{"compound": "perovskite SrSnO3", "system": "(111) film at 0% biaxial strain, space group Pnma, pseudocubic axes a ≤ b ≤ c", "method": "PBEsol", "remark": "the same calculation in r2SCAN+rVV10 missed its lab check; r2SCAN+rVV10 missed a lab check of how strain shifts anatase's soft mode", "soft-mode share of the b-axis lattice permittivity": 0.22, "ratio of the soft-mode dielectric strength to the ionic permittivity along c": 0.22}